Simulation summary

Calculations on Ge-substituted 3C-SiC (F-43m) at a doping level of 1.5×10²¹ atoms/cm³ (3.12% of Si lattice positions) (periodic charge-neutral doping, pristine r2SCAN lattice constants, SOC not included) with HSE06 on r2SCAN geometries (remark: not checked against measurements) yield a doping-induced valence band edge shift (aligned at the host cores) of 0.009 eV, a fraction of spectral weight preserved at the valence band edge of 99 %, a proportion of the VBM wavefunction residing on Ge of 1.3 %, a ΔE_CBM (doped minus undoped, host cores aligned) of 0.019 eV, an unfolded spectral weight of the conduction band minimum of 99 % and a fraction of the conduction band edge state on germanium of 2.4 %.

With r2SCAN meta-GGA, we obtain for the S atom at the [1-100]-axis symmetric tilt grain boundary on the (11-24) plane of hcp Ru (solute swapped for a Ru atom 1.2 Å from the plane of the boundary, one per 0.65 nm² of boundary area) (remark: this method missed its lab check) a segregation energy relative to a substitutional site in bulk Ru (negative = favorable segregation) of -2.32 eV.

Calculations on polar orthorhombic (Pca21) HfO2 with Sm on 12.5% of the cation sites and compensating vacancies on 3.12% of the O sites (stress-free, one quasi-random Hf28Sm4O62 cell, uniform polarization reversal with oxygen crossing the cation planes, through Pbcm) with DFT (PBEsol) (remark: not checked against measurements) yield a polarization switching barrier of 172.8 meV per formula unit, a ΔE(reversed − initial), same dopant site occupancy of 26.2 meV per formula unit and a half the switched polarization along c of 69.1 μC/cm2.

Calculations on a w-ZnO(0001) capacitor (Ir(111) electrodes, shorted, V = 0) (8 cation layers thick, fcc Ir strained to match the film, abrupt interfaces, single domain) with r2SCAN+rVV10 (remark: this method missed its lab check; carriers spilled into the film in r2SCAN+rVV10, so barriers and fields reflect a pinned band edge, not the interface; includes any change in the interface's bonding) yield a Φn(P away from electrode) − Φn(P toward electrode) of -0.93 eV, an n-type SBH difference between polarization states (away from minus toward the electrode, scaled to large film thickness) of -0.88 eV and an effective screening length λ of -0.046 Å.

Calculations on the gas-phase dissociative electron attachment e⁻ + WPhCl5 → WPhCl4⁻ + Cl with r2SCAN-D4//ωB97X-D3(BJ) (remark: not checked against measurements) yield a thermochemical threshold at 0 K of -0.69 eV.

With LAK + Landauer transport, we obtain for Ag occupying Si sites at a symmetric tilt boundary in C11b MoSi2 (boundary plane (112), tilt axis [1-10]) (areal solute density 1.22 atoms/nm²) (remark: the same calculation in r2SCAN missed its lab check on pure metals' clean boundaries; may not be converged; sensitive to the cell, as the crystal has few channels) an additional specific resistance due to the solute of 1.9 fΩ m², a resistance-area product of 18.3 fΩ m², a mean reflection coefficient for electrons of 68.1 % and a conductance per area from the Landauer formula of 0.03717 ×10¹⁵ S/m².

Calculations on solid Li8(OtBu)8 (1 formula unit per primitive cell of the I-4 molecular crystal) with r2SCAN+rVV10//rev-vdW-DF2 (remark: the same calculation in rev-vdW-DF2 missed its lab check on differences between like compounds; melting and decomposition are ignored; the crystal's structure is less sure, from a coarse mesh) yield a log₁₀(P_sat/Pa) at 25 °C of -11.6, a log₁₀(P_sat/Pa) at 200 °C of -0.2, a log₁₀(P_sat/Pa) at 250 °C of 1.7, a log₁₀(P_sat/Pa) at 300 °C of 3.2 and a solid–vapour equilibrium temperature at 1 Torr of 536 K.

With HSE06 hybrid DFT, we obtain for a hydrogen interstitial adjacent to magnesium incorporated on the aluminum sublattice (H_{i}–Mg_{Al}) in alpha-aluminium oxide (global-minimum configuration found for each charge state) (remark: the pair may not be bound; not checked against measurements) a lowest principal value of the defect elastic dipole, q = -2, Fermi energy at the valence-band maximum (expansion positive) of -2.9 eV, a middle of the three eigenvalues of the elastic dipole P, charge state q = -2, Fermi level pinned at the VBM, P > 0 for expansion of 26.3 eV and a maximum principal elastic dipole, charge -2, EF − E_VBM = 0 (positive for expansion) of 30.1 eV.

Calculations on the γ-line for a rigid shift of 1/2[1-10] on the (111) plane of beryllium telluride (BeTe) (F-43m) (shuffle set) with r2SCAN meta-GGA yield a Burgers vector magnitude of the slip of 4.001 Å.

With PBE0-D3(BJ)/SMD//B3LYP-D4, we obtain for the aqueous cleavage of the Si-Cl bond of Si(OSiH3)(OH)2-Cl (a cluster model of SiO2 with leftover Cl) by acid hydrolysis with H3O⁺ (3 additional explicit water molecules, 1 M etchant, associative mechanism) (remark: this method missed its lab check; probably too high, as the hydronium must stay beside the bond) a relative Gibbs energy of the pre-reactive complex (25 °C, separated reactants as zero) of 26.1 kJ/mol, a free energy of the Si–O bond-forming transition state TS1 relative to the isolated reactants at 25 °C of 61.8 kJ/mol, a relative Gibbs energy of the intermediate adduct (25 °C, separated reactants taken as zero) of 60.3 kJ/mol, a Gibbs free energy of TS2 (Si–Cl bond cleavage with H transfer) relative to the separated reactants at 25 °C of 58.7 kJ/mol and a relative free energy of the product complex (PC) at 25 °C, with the sum of the isolated reactants set to zero of 24.9 kJ/mol.

Calculations on gaseous SnMe2I2 (name: diiododimethyltin) with ωB97X-D3(BJ) yield a zero-point energy of 2.023 eV.

With ωB97M-V/SMD//B3LYP-D4, we obtain for the aqueous SiF3-OSiH3 + NH2O⁻ reaction (Si–O cleavage, SiO2 cluster model) (3 additional explicit water molecules, 1 M etchant, associative mechanism) (remark: this method missed its lab check) a relative Gibbs energy of the pre-reactive complex (25 °C, separated reactants as zero) of 43.0 kJ/mol, a Gibbs free energy of the first intermediate (adduct) relative to the separated reactants at 25 °C of -45.1 kJ/mol, a Gibbs energy change from the separated reactants to transition state 2 (formation of the Si–O bond accompanied by hydrogen transfer) at 25 °C of -26.5 kJ/mol, a ΔG(IM2) relative to isolated reactants (adduct, T = 25 °C) of -89.9 kJ/mol, a ΔG‡ for Si-N bond cleavage via TS3 measured from the separated reactants at 25 °C of -60.6 kJ/mol and a free energy of adduct intermediate IM3 with respect to the isolated reactants at 25 °C of -87.7 kJ/mol.

With HSE06 hybrid DFT, we obtain for wurtzite Al0.75Sc0.25N with 8.33% Zn on the cation sublattice and 8.33% O on the anion sublattice (zero pressure, one Al32Sc12Zn4N44O4 SQS) a static k value perpendicular to the c-axis at fixed strain of 9.05 and a κ33 (static, fixed strain) of 12.55.

With HSE06 on r2SCAN+rVV10 geometries, we obtain for tetragonal (P42/nmc) HfO2 with Al on 12.5% of the cation sites and compensating vacancies on 3.12% of the O sites, with the dopants filling adjacent cation planes in turn, normal to the polar phase's a axis (Hf28Al4O62 cell at its equilibrium lattice parameters) (remark: not checked against measurements; the tetragonal cell is distorted, and is tetragonal only on average) a HOMO offset relative to the polar orthorhombic Pca2_1 phase, with levels aligned at the anions of -0.06 eV and an anion-aligned conduction band edge, with the polar Pca21 phase's conduction band edge as zero of 0.20 eV.

Calculations on an In atom (with a share of the trapped electrons; neighbours O at 2.16, 2.16, 2.32 and 2.52 Å; nearest metal Ga at 2.70 Å; 1.8 Å from the defect) at an O vacancy (charge 0; the missing O was bonded to 2 In and 1 Ga; nearest metals Ga at 1.6 Å, In at 1.8 Å, In at 2.4 Å, Ga at 3.4 Å and In at 3.6 Å) in low-density a-InGaZnO4 (ρ = 4.75 g/cm³) with LAK on r2SCAN geometries (remark: such values missed their lab check, which had only other elements; a learned potential made the glass) yield a ¹¹⁵In quadrupolar coupling constant C_Q of 234 MHz and a quadrupolar asymmetry parameter ηQ of 0.41.

Calculations on the gas-phase reaction (TaCl5)2 → 2 TaCl5 with B2GP-PLYP-D3(BJ)//ωB97X-D3(BJ) (remark: not checked against measurements) yield a D_0 of 1.02 eV.

With HISS, we obtain for one N atom replacing one O atom in amorphous In-Ga oxide (In:Ga atomic ratio 1:1) (O site originally coordinated by two Ga (1.90, 1.92 Å) and one In (2.24 Å), Fermi level at the CBM, referenced to ½N2 and ½O2) (remark: a learned potential made the glass; not checked against measurements, and a related check on crystals missed; one site in one model; may include the glass's own relaxation) a defect formation energy, q = -1 of 3.25 eV.

Calculations on the removal of one surface atom as RuCl4(g) on initially clean (110) surface of RuO2 after 3.4 O per nm² have each been replaced by 2 Cl (A = 1.18 nm² per surface cell) with r2SCAN+rVV10 (remark: not checked against measurements; an upper bound; its electronic state is in doubt; r2SCAN+rVV10's magnetism here may be an artefact) yield a ΔE_rem (minimum over sites found, any ligands supplied by the surface) of 7.20 eV.

With harmonic transition-state theory on optB88-vdW//rev-vdW-DF2, we obtain for W(CO)4* → W(CO)3* + CO* on Si-terminated tetragonal WSi2(112) (remark: the same calculation in rev-vdW-DF2 missed its lab check on barriers; no saddle, as the path falls straight to the products) a decadic logarithm of the forward rate coefficient in s⁻¹ at 200 °C of 10.5, a decadic logarithm of the forward rate coefficient in s⁻¹ at 300 °C of 11.0, a decadic logarithm of the forward rate coefficient in s⁻¹ at 400 °C of 11.4 and a log₁₀(k_−1/s⁻¹), reverse step, per site with θ = 1 for each reacting adsorbate, T = 300 °C of 7.9.

With ωB97M-V//ωB97X-D3(BJ), we obtain for gaseous ReOBr⁻ (doublet, anion of: bromooxorhenium) an electronic energy difference E(quartet) − E(doublet) of 0.16 eV.

With r2SCAN+rVV10//rev-vdW-DF2, we obtain for H2O* + Cl* → HCl* + OH* on Rh(211) (remark: the same calculation in rev-vdW-DF2 missed its lab check; freeing the products takes more than this barrier; the slab's lower magnetic state isn't used; a reactant or product has no intact minimum) an activation barrier with respect to the separately adsorbed reactants of 1.29 eV.

With r2SCAN-D4//ωB97X-D3(BJ), we obtain for the gas-phase dissociative ionization e⁻ + GaMe2(Me-amd) → GaMe2 + Me-amd⁺ (rearranged) + 2 e⁻ (Me-amd: N,N'-dimethylacetamidinato) (remark: not checked against measurements) a thermochemical threshold at 0 K of 12.22 eV.

With DD-r2SCAN, we obtain for yttrium incorporated on the silicon sublattice (Y_{Si}) in zincblende Si0.5Ge0.5 (chemically ordered alloy, most stable configuration at every charge state) (remark: not checked against measurements) a lowest principal value of the force dipole tensor at defect charge q = 0 (positive when it dilates the crystal) of 9.4 eV, a middle principal value of the elastic dipole tensor Pij at q = 0 (positive = expands the crystal) of 9.7 eV and a largest principal value of the elastic dipole tensor in charge state 0 (positive for lattice expansion) of 9.7 eV.

With scalar-relativistic PBE0, we obtain for an isolated Ga⁰–In⁰ atom pair (lowest electronic state found, classical scattering, repulsive part of the potential, vs. center-of-mass energy) (remark: not checked against measurements) a momentum transfer cross-section σmt at a collision energy of 100 eV of 4.47 Å², a momentum transfer cross-section σmt at a collision energy of 300 eV of 2.89 Å², a momentum transfer cross-section σmt at a collision energy of 1000 eV of 1.57 Å² and a momentum transfer cross-section σmt at a collision energy of 3000 eV of 0.829 Å².

Calculations on the dissociation of adsorbed CH2NH into adsorbed CHNH and H on Co(0001) with RPBE//rev-vdW-DF2 yield an Ea from the adsorbed reactant of 0.29 eV and an Ea,app (from the gas-phase reactant) of -0.27 eV.

Calculations on an In atom (bonded to 5 O at 2.08 to 2.21 Å) in a-In-Zn-O (cation ratio In:Zn = 2:1) (no defects, quench #2) with r2SCAN meta-GGA (remark: such values missed their lab check, which had only other elements; a learned potential made the glass) yield a ¹¹⁵In quadrupolar coupling constant C_Q of 213 MHz and a quadrupolar asymmetry parameter ηQ of 0.83.

Calculations on an O atom (neighbours In at 2.04 Å (which has 5 O), In at 2.12 Å (6 O), In at 2.13 Å (5 O); 2.6 Å from the defect) at an O vacancy (charge +2; the missing O was bonded to 4 In; nearest metals In at 2.3 Å, In at 2.5 Å, In at 2.5 Å, In at 2.6 Å and In at 3.1 Å) in amorphous In2O3 with HSE06 on r2SCAN geometries (remark: such values missed their lab check; a learned potential made the glass) yield a ¹⁷O quadrupole coupling C_Q (eQV_zz/h) of 3.89 MHz and a quadrupolar asymmetry parameter ηQ of 0.37.

Calculations on gaseous Ir(PF3)⁻ (singlet, anion of: (trifluorophosphine)iridium) with ωB97X-D3(BJ) (remark: a ground state's spin is unsure) yield a Hirshfeld charge q(Ir) of -0.62 e and a Hirshfeld charge q(PF₃) of -0.38 e.

With transition-state theory on r2SCAN+rVV10, we obtain for the reaction Ru(cymene)(chd) → RuC16H20* + H* + H* (in which further bonds part too; Ru(cymene)(chd) = (1,3-cyclohexadiene)(p-cymene)ruthenium) on pristine W(110) (surface cell area 1.13 nm², p = 10 Pa) (remark: this method missed its lab check on sticking probabilities; crowded by its periodic images; from a constrained structure, not a true saddle; the adsorbed molecule has a nearly broken bond; with estimated vibrations) an Arrhenius activation energy of the surface reaction starting from the adsorbed state at 250 °C of 0.87 eV, a log10 of the prefactor of the reaction from the adsorbed state in s⁻¹ at 250 °C of 13.7 and a log10 k_fwd (k_fwd in s⁻¹, adsorbed reactant) at 250 °C of 5.3.

With rev-vdW-DF2//r2SCAN+rVV10, we obtain for an inhibitor layer of 1,2,4-triazole (bound by triazole + OH* → C2H2N3* + H2O) on a-SiO2 (4.1 OH/nm²) (slab cell with a surface area of 1.45 nm²) (remark: r2SCAN+rVV10 missed its lab check on layers' densities and losses; one patch of a glass that a learned potential made; the full layer is unfavourable at 200 °C and 100 Pa; the slab has a lower form; this layer may not form) a saturation coverage θ_sat (filled until no sites remain or further molecules gain over 0.7 eV less than the first) of 3.4 molecules per nm².

With HSE06 hybrid DFT, we obtain for hydrogen-occupied oxygen vacancy (one H) in a-In-Ga-Zn-O, metal atomic ratio In:Ga:Zn = 10:1:1 (local coordination 3 In, mean of 4 sites) (remark: a learned potential made the glass; not checked against measurements) a ΔE per H for filling the vacancy from H2(g), q = +2 (empty) → +1 (filled), EF = E_CBM (negative = favorable) of -0.14 eV.

With LC-ωPBE-D3(BJ)/SMD//B3LYP-D4 with no outer waters, we obtain for the aqueous half-reaction [Ge(OH)4] + 2 H⁺ + 2 e⁻ ⇌ [Ge(OH)2(H2O)] + H2O (remark: the same calculation in ωB97M-V/SMD missed its lab check; the method's mean absolute error on like measurements is 0.44 V) a standard reduction potential E° versus the standard hydrogen electrode of -0.41 V.